DFT results

r2SCAN ΔSCF run on amorphous InGaZnO4, O atom (neighbours Zn at 1.96 Å (which has 4 O), Ga at 2.03 Å (5 O), In at 2.13 Å (5 O), In at 2.29 Å (6 O); 2.71 Å from the defect) at an O vacancy (charge +2; the missing O was bonded to 1 In, 1 Ga and 2 Zn; nearest metals Zn at 2.2 Å, Zn at 2.4 Å, In at 2.4 Å, Ga at 3.0 Å and In at 3.6 Å) (remark: not checked against measurements; a learned potential made the glass; includes a lasting rearrangement of the glass; without the cell's charged background, about 0.2 eV higher per unit of positive charge) finished: ΔE_B(O 1s) with respect to the pristine-film O average = 0.12 eV